Task: estimate the r²SCAN+rVV10 result for Na₃AuSe₂ in R-3c, No. 167.
Answer: bulk modulus B_0 28 GPa

Q: What does r²SCAN+rVV10 give for Rb₂Ag₂ZrSe₄ in C222, No. 21?
A: The bulk modulus B_0 is 26 GPa.

Q: What does r²SCAN+rVV10 give for CuAu-ordered GaAlAs₂?
A: The bulk modulus B_0 is 76 GPa.

Q: What does r2SCAN give for τ-manganese aluminum?
A: The bulk modulus B_0 is 97 GPa.

Task: estimate the r2SCAN result for Fe5Pd7 in C2/m.
Answer: bulk modulus B_0 176 GPa

Task: estimate the r2SCAN result for RuIr₃O₈ in Immm, No. 71.
Answer: bulk modulus B_0 289 GPa

Q: What does r²SCAN+rVV10 give for sulvanite-type copper vanadium telluride?
A: The bulk modulus B_0 is 37 GPa.

Task: estimate the r²SCAN+rVV10 result for LaNiI in P-3m1, No. 164.
Answer: bulk modulus B_0 32 GPa